| Compound | Space group | Functional | Computed band gap including spin-orbit coupling [eV] |
|---|---|---|---|
| rhombohedral Rb₂BiTeO₆ | R-3m, no. 166 | DFT (r2SCAN) | 0.00 |
| monoclinic Bi₃InTe₄ | Pm, no. 6 | hybrid DFT (HSE06) | 0.00 |